Q: What does ωB97X-D3(BJ) give for gaseous V(NH2) (name: amidovanadium)?
A: The zero-point vibrational energy is 0.644 eV.

Q: What does r2SCAN+rVV10 give for Si-doped orthorhombic Pbcn HfO2 with 6.25% of cation sites doped (Hf30Si2O64 SQS supercell, one configuration, matched to the polar phase's (001) plane at -2% biaxial strain, own lowest-energy orientation) (remark: not checked against measurements)?
A: The pseudocubic short-axis length is 4.888 Å, the length of the middle pseudocubic axis is 5.165 Å and the longest cell edge in the pseudocubic setting is 5.604 Å.

Task: estimate the PBEsol with a finer k-mesh on r2SCAN+rVV10 geometries result for a zero-bias junction of w-AlN(0001) with Ni-terminated NiSi2(001) on both sides (CaF₂-structure NiSi2 strained onto a film of 8 cation planes, atomically abrupt contacts, single-domain state) (remark: the same calculation in HSE06 missed its lab check; an electrode reconstructed).
Answer: electron injection barrier at the electrode from which the polarization points away 2.44 eV, electron SBH at the interface on the head side of the polarization vector 1.74 eV, p-type Schottky barrier with polarisation pointing away from the interface 1.76 eV and E_F − E_V at the interface that the polarisation points towards 2.46 eV

Q: What does LDA give for monoclinic (P21/c) Hf0.5Zr0.5O2 with Si on 6.25% of the cation sites (stress-free, one quasi-random Hf15Zr15Si2O64 cell)?
A: The mean strain-clamped static permittivity, electronic plus ionic is 18.2, the smallest principal component of the clamped static dielectric tensor is 15.9, the intermediate principal clamped static permittivity ε^S is 18.5 and the largest eigenvalue of the static dielectric tensor at fixed strain is 20.3.

Task: estimate the PBE0-D3(BJ)/SMD//B3LYP-D4 with no outer waters result for the aqueous half-reaction [MoOF5]²⁻ + H⁺ + e⁻ ⇌ [MoF5(OH)]²⁻ (remark: the same calculation in ωB97M-V/SMD missed its lab check; the method's mean absolute error on like measurements is 0.38 V).
Answer: E°_red (vs. SHE) -0.32 V

Task: estimate the r2SCAN+rVV10 result for the reaction B-N + NH3 → B-NH2 + H-N of one molecule with one B-N bond in amorphous Si28B24N54C8H10 cell representing SiBCN with 8 at.% H (attack on B bonded to 2 N and 1 C at one representative 1.45 Å bond, displacing N bonded to 1 B and 2 Si at 104° and 116° to the breaking bond) (remark: barely checked against measurements; the glass is a bond-switching model; this glass's gap and easiest reactions may be those of defects; probably about 0.2 eV too low, to judge by coupled cluster on molecules; the attacked bond doesn't fully break).
Answer: transition-state energy relative to the gas-phase molecule and pristine glass 2.20 eV

Q: What does rev-vdW-DF2 give for Mo(HN(CH3)2)(N(CH3)2)(NH2) adsorbed on Mo/N-terminated β-Mo2N(001) (remark: this method missed its lab check)?
A: The formation energy (reference phases: Mo(s), CH4(g), NH3(g), H2(g)) is 0.94 eV.

Q: What does ωB97M-V//ωB97X-D3(BJ) give for the gas-phase dissociative electron attachment e⁻ + TaO(NH2) → TaO⁻ + NH2 (remark: not checked against measurements; spin-contaminated)?
A: The minimum energy thermochemically required for the reaction at 0 K is 3.25 eV.

Q: What does r2SCAN+rVV10 on rescaled PBEsol geometries give for the [001]-oriented step edge on the (110) face of MoSi2 (C11b structure, unreconstructed, one layer high, from the vicinal (530) surface with terraces 9.0 Å wide) (remark: such dipoles came out smaller than the few measured ones)?
A: The step-induced dipole moment μ per edge repeat (μ > 0 lowers the work function) is -0.739 D.

Task: estimate the r²SCAN result for a Ga atom (with a share of the trapped electrons; neighbours O at 1.85, 1.88 and 1.93 Å; nearest metal Ga at 2.64 Å; 1.61 Å from the defect) at an O vacancy (charge 0; the missing O was bonded to 3 Ga; nearest metals Ga at 1.4 Å, Ga at 1.6 Å, Ga at 2.3 Å, Zn at 3.2 Å and Ga at 3.3 Å) in amorphous oxide of Ga and Zn in the atomic ratio 2:1 (remark: such values missed their lab check; a learned potential made the glass).
Answer: C_Q (e²qQ/h) of ⁷¹Ga -18.9 MHz and electric-field-gradient (EFG) asymmetry η 0.43

Task: estimate the B2GP-PLYP-D3(BJ)//ωB97X-D3(BJ) result for the gas-phase dissociative electron attachment e⁻ + InMe(OH)2 → InMe(OH)⁻ + OH (remark: not checked against measurements).
Answer: minimum energy thermochemically required for the reaction at 0 K 2.07 eV

Q: What does scalar-relativistic ωB97M-V give for an isolated neutral Be–Be atom pair (lowest state found, E(AB) − E(A) − E(B)) (remark: not checked against measurements)?
A: The interaction energy at a separation of 2 Å is 0.480 eV and the interaction energy at a separation of 2.2 Å is 0.185 eV.